Q: What does MACE-MPA-0 (machine-learned potential) give for Ni7Ga3 [C2/m]?
A: The K_0 is 170 GPa.

Q: What does rVV10 give for trigonal Se6Sn2V [P-31m] (remark: not the ground state; doubtful)?
A: The K_0 is 38 GPa.